compound  system  theory  remark  log10[k(250 °C)/s⁻¹] for the adsorbed precursor state reacting
non-crystalline Si3N4 with 4.3 surface NH2 and 4.3 surface NH per square nanometer  reaction N-H* + SiH3(NiPr2) → N-SiH2(NiPr2)* + H2 (SiH3(NiPr2) = (diisopropylamino)silane), lateral cell area 1.16 nm², under 10 Pa of gas  transition-state theory on HSE06-D3(BJ)//r²SCAN+rVV10  r2SCAN+rVV10 missed its lab check on sticking probabilities; a lower path may exist; its edge-sharing tetrahedra may be unusually reactive; one patch of a glass that a learned potential made; the slab has a lower form; with estimated vibrations  -1.1